First-principles data

According to r2SCAN+rVV10, the reaction Si-CH3 + HBr → Si-Br + CH4 of one molecule with one Si-CH3 bond in low-k organosilicate glass (SiCOH) with a 2:3 CH3:Si ratio (Si₂₇C₁₈O₄₅H₅₄ supercell) (attack on Si bonded to 3 O and 1 C, cleaving one 1.83 Å bond to C that carries 3 H and 1 Si, at 110°, 110° and 113° to that bond, site chosen for low TS energy) (remark: the glass is a bond-switching model) has a zero-point correction to the energy of the molecule beside the bond before it reacts (relative to the free gas and the empty glass) of 0.06 eV, a zero-point correction to the transition-state energy (relative to the free gas and the empty glass) of 0.10 eV and a zero-point correction to the reaction energy (from the free gas and the empty glass, with the by-product removed to the gas) of 0.07 eV.
According to r2SCAN+rVV10, the reaction Si-N + CH3OH → Si-OCH3 + H-N of one molecule with one Si-N bond in non-crystalline SiCN hydrogenated to 39 at.% H (cell formula Si₃₆N₂₂C₂₈H₅₄) (one site selected as typical, initial bond length 1.72 Å, attacked Si linked to 2 N and 2 C, leaving-group N to 3 Si at 113° and 121° to the bond being broken) (remark: the glass is a bond-switching model) has a zero-point correction to the energy of the molecule beside the bond before it reacts (relative to the free gas and the empty glass) of 0.02 eV.
At the r2SCAN+rVV10 level, the reaction Si-Si + NH3 → Si-NH2 + H-Si of one molecule with one Si-Si bond in hydrogenated amorphous silicon carbide (a-SiC:H, 42 at.% H, Si₄₀C₄₄H₆₀ cell) (at one 2.47 Å bond selected for low transition-state energy, attacked Si coordinated by 3 C and 1 Si, leaving Si by 3 C and 1 Si, its other bonds at 101°, 110° and 119° to the breaking bond) (remark: the glass is a bond-switching model) shows a zero-point correction to the energy of the molecule beside the bond before it reacts (relative to the free gas and the empty glass) of 0.15 eV, a zero-point correction to the transition-state energy (relative to the free gas and the empty glass) of 0.05 eV and a zero-point correction to the reaction energy (from the free gas and the empty glass) of 0.04 eV.
At the r2SCAN+rVV10 level, the reaction Si-O + HF → Si-F + H-O of one molecule with one Si-O bond in a-SiO₂ (1 OH per 6 Si, Si₃₆O₇₅H₆ supercell) (one bond selected for low ETS, r = 1.61 Å, CN(attacked Si) = 4 O, CN(leaving O) = 2 Si, θ(Si–O–Si) = 130°) (remark: the glass is a bond-switching model) shows a zero-point correction to the energy of the molecule beside the bond before it reacts (relative to the free gas and the empty glass) of 0.07 eV.